HSE06+D3 gives MgGeBr4 (space group R-3m) an E_f of -1.10 eV per atom.

evGW0 from r²SCAN predicts that SnTiS3 (space group Pnma) has a minimum vertical QP gap in eigenvalue-only self-consistent GW with fixed W (evGW0) of 1.14 eV.

r2SCAN meta-GGA gives BeGeN2 (space group Pna21) a density ρ of 4.96 g/cm³, an energy above the lowest-energy combination of other phases of -161 meV per atom and an atomisation energy per atom of 5.08 eV per atom.

r2SCAN meta-GGA gives Ga3Dy (space group Pm-3m) an elastic shear modulus of 43 GPa and an elastic modulus of 108 GPa.